According to LAK + Boltzmann transport with a constant mean free path, cubic rhodium silicide in P2<sub>1</sub>3 (structure optimized with r2SCAN) (remark: the same calculation in r2SCAN missed its lab check; the mean Hall coefficient's sign depends on the scattering that is assumed) has an apparent carrier density from the size of the mean Hall coefficient at 295 K of 7.68 ×10²² cm⁻³ and a Hall mobility at 295 K per nm of mean free path of 0.105 cm²/(V s).
According to r2SCAN with spin–orbit coupling + Boltzmann transport with a constant mean free path, Pb<sub>3</sub>Zr<sub>5</sub>Te in P6<sub>3</sub>/mcm (structure optimized with r2SCAN) (remark: the same calculation in r2SCAN missed its lab check) has an apparent carrier density from the size of the mean Hall coefficient at 295 K of 0.679 ×10²² cm⁻³ and a Hall mobility at 295 K per nm of mean free path of 1.93 cm²/(V s).
At the HSE06 + Boltzmann transport with a constant mean free path level, NbZrP in Pnma (at the r2SCAN equilibrium geometry, lattice constants ordered b < a < c) (remark: the same calculation in r2SCAN missed its lab check) shows an apparent carrier density from the size of the mean Hall coefficient at 295 K of 1.66 ×10²² cm⁻³ and a Hall mobility at 295 K per nm of mean free path of 1.82 cm²/(V s).
According to PBEsol + Boltzmann transport with a constant mean free path, Sn<sub>4</sub>Li<sub>5</sub>Na<sub>2</sub> in R-3m (structure optimized with r2SCAN) (remark: the same calculation in r2SCAN missed its lab check; so anisotropic that a polycrystal's value can lie far from the mean) has an apparent carrier density from the size of the mean Hall coefficient at 295 K of 7.69 ×10²² cm⁻³ and a Hall mobility at 295 K per nm of mean free path of 0.221 cm²/(V s).
According to r2SCAN + Boltzmann transport with a constant mean free path, Ni<sub>2</sub>GeP in Pbcm (crystal structure from r²SCAN, lattice constants ordered c < b < a) (remark: this method missed its lab check; the bands' parts of the mean Hall coefficient nearly cancel, so unequal scattering could change even its sign) has an apparent carrier density from the size of the mean Hall coefficient at 295 K of 26.4 ×10²² cm⁻³ and a Hall mobility at 295 K per nm of mean free path of 0.229 cm²/(V s).
At the HSE06 + Boltzmann transport with a constant mean free path level, Mo<sub>3</sub>TlTe<sub>3</sub> in P6<sub>3</sub>/m (structure optimized with r2SCAN) (remark: the same calculation in r2SCAN missed its lab check; without dispersion, so weakly bound layers or chains may lie too far apart; its Fermi surface is small, so slight doping could change this greatly; this method found a gap on its coarse mesh, which may be false; so anisotropic that a polycrystal's value can lie far from the mean; numerically unsure, as it hardly conducts in one direction) shows an apparent carrier density from the size of the mean Hall coefficient at 295 K of 0.0106 ×10²² cm⁻³.
At the r2SCAN + Boltzmann transport with a constant mean free path level, Pd<sub>5</sub>As in C2/m (relaxed using the r2SCAN functional, a the shortest axis and c the longest) (remark: this method missed its lab check; the bands' parts of the mean Hall coefficient nearly cancel, so unequal scattering could change even its sign) shows an apparent carrier density from the size of the mean Hall coefficient at 295 K of 10.3 ×10²² cm⁻³ and a Hall mobility at 295 K per nm of mean free path of 0.387 cm²/(V s).
At the LAK + Boltzmann transport with a constant mean free path level, Re<sub>2</sub>SbO<sub>6</sub> in C2/c (structure optimized with r2SCAN, axes chosen so that a > c > b) (remark: the same calculation in r2SCAN missed its lab check; so anisotropic that a polycrystal's value can lie far from the mean; numerically unsure, as it hardly conducts in one direction) shows an apparent carrier density from the size of the mean Hall coefficient at 295 K of 0.932 ×10²² cm⁻³.
According to PBEsol + Boltzmann transport with a constant mean free path, SnRhZr in P-62c (structure optimized with r2SCAN) (remark: the same calculation in r2SCAN missed its lab check; so anisotropic that a polycrystal's value can lie far from the mean) has an apparent carrier density from the size of the mean Hall coefficient at 295 K of 0.534 ×10²² cm⁻³ and a Hall mobility at 295 K per nm of mean free path of 3.34 cm²/(V s).
According to r2SCAN + Boltzmann transport with a constant mean free path, PdNbSi in Pnma (at the r2SCAN equilibrium geometry, lattice constants ordered b < a < c) (remark: this method missed its lab check; the bands' parts of the mean Hall coefficient nearly cancel, so unequal scattering could change even its sign) has an apparent carrier density from the size of the mean Hall coefficient at 295 K of 2.15 ×10²² cm⁻³ and a Hall mobility at 295 K per nm of mean free path of 1.55 cm²/(V s).
At the PBEsol + Boltzmann transport with a constant mean free path level, Pt<sub>5</sub>SiSb in P4/mmm (structure optimized with r2SCAN) (remark: the same calculation in r2SCAN missed its lab check) shows an apparent carrier density from the size of the mean Hall coefficient at 295 K of 2.75 ×10²² cm⁻³ and a Hall mobility at 295 K per nm of mean free path of 1.35 cm²/(V s).
According to r2SCAN + Boltzmann transport with a constant mean free path, cobalt ditelluride in P-3m1 (structure optimized with r2SCAN) (remark: this method missed its lab check; without dispersion, so weakly bound layers or chains may lie too far apart; so anisotropic that a polycrystal's value can lie far from the mean) has an apparent carrier density from the size of the mean Hall coefficient at 295 K of 2.02 ×10²² cm⁻³ and a Hall mobility at 295 K per nm of mean free path of 1.94 cm²/(V s).
At the LAK + Boltzmann transport with a constant mean free path level, Au<sub>2</sub>Sr in Imma (relaxed using the r2SCAN functional, a the shortest axis and c the longest) (remark: the same calculation in r2SCAN missed its lab check) shows an apparent carrier density from the size of the mean Hall coefficient at 295 K of 1.87 ×10²² cm⁻³ and a Hall mobility at 295 K per nm of mean free path of 1.62 cm²/(V s).
At the LAK + Boltzmann transport with a constant mean free path level, Rh<sub>5</sub>Y in P6/mmm (structure optimized with r2SCAN) (remark: the same calculation in r2SCAN missed its lab check) shows an apparent carrier density from the size of the mean Hall coefficient at 295 K of 7.26 ×10²² cm⁻³ and a Hall mobility at 295 K per nm of mean free path of 1.18 cm²/(V s).
According to LAK + Boltzmann transport with a constant mean free path, C14 Laves phase Pb<sub>2</sub>K (structure optimized with r2SCAN) (remark: the same calculation in r2SCAN missed its lab check) has an apparent carrier density from the size of the mean Hall coefficient at 295 K of 5.24 ×10²² cm⁻³ and a Hall mobility at 295 K per nm of mean free path of 0.542 cm²/(V s).
At the r2SCAN with spin–orbit coupling + Boltzmann transport with a constant mean free path level, Ga<sub>2</sub>PdLi in Fm-3m (structure optimized with r2SCAN) (remark: the same calculation in r2SCAN missed its lab check) shows an apparent carrier density from the size of the mean Hall coefficient at 295 K of 4.30 ×10²² cm⁻³ and a Hall mobility at 295 K per nm of mean free path of 1.26 cm²/(V s).